DFT results

formula; space group; system; theory; remark; result
tetragonal ordered MgS0.5Se0.5; P-4m2; -; PET-MAD-S 1.6 (machine-learned potential); -; average volume per atom 24 Å^3/atom
trigonal Bi3Ga2In; P3m1; -0.8% equibiaxial strain in (0001); DFT-PBE; -; average volume per atom 35 Å^3/atom
low-temperature monoclinic BaBiO3; P21/c; -; DFT-r2SCAN; -; heat of formation -2.0 eV atom⁻¹
rhombohedral Co4NbTi; R-3m; -; DFT (LDA); -; electronic density of states near the Fermi level (within about 0.4 eV) 1.438 states/eV per atom
tetragonal ordered Ge0.25Si0.75; P-4m2; -; GW (G0W0@PBEsol); -; calculated band gap 0.8 eV
tetragonal Cl2HgNa; P4/mmm; -; LAK; -; "electronic density of states near the Fermi level (within about 0.2 eV) 0.262 states/eV per atom; avg. Fermi velocity vF 6.367 10⁵ m/s"
tetragonal Al2La3MnO9; P4/mmm; -; DFT-PBEsol; -; calculated band gap 0.0 eV
rhombohedral CdCs2O6Se2; R-3m; -; DFT-r2SCAN; -; calculated band gap 4.7 eV
monoclinic AlAs4B3; C2/m; -; rVV10; -; calculated band gap 0.0 eV
monoclinic AlN3ScY; C2/m; [001] axis strained uniaxially by +2.4%; DFT-PBE; -; calculated lowest direct bandgap 1.244 eV
GaIn3SSe3; -; nanosheet, ε_biax = +2.4% in plane; DFT-PBE; doubtful; hole eff. mass (directional harmonic avg.) 2.629 m_e
tetragonal CoMnNi6; P4/mmm; [001] axis strained uniaxially by +1%; MACE-MPA-0 (machine-learned potential); -; "energy relative to the unstrained structure 0.655 meV atom⁻¹; σ_uniaxial (tensile > 0) 1.908 GPa"